Computed values

DFT (PBEsol) predicts that Ag substituting for Pd in BCuPd$_{3}$Sr (P6/mmm) (1 in 18) has an electronic density of states near the Fermi level (within about 0.4 eV) of 0.309 states/eV per atom. DFT-LDA gives Ni substituting for In (4-fold site) in In$_{3}$S$_{4}$ (Fd-3m) (8.33% Ni) an electronic density of states near the Fermi level (within about 0.4 eV) of 0.187 states/eV per atom. rev-vdW-DF2 gives AgAl$_{6}$Cu$_{2}$Pt (Cm) an electronic density of states near the Fermi level (within about 0.4 eV) of 0.267 states/eV per atom. BEEF-vdW predicts that Ni substituting for Pt (site 2 of 4) in Pt$_{9}$SnZr$_{2}$ (P4/mmm) (1 in 18) has an electronic density of states near the Fermi level (within about 0.4 eV) of 0.253 states/eV per atom.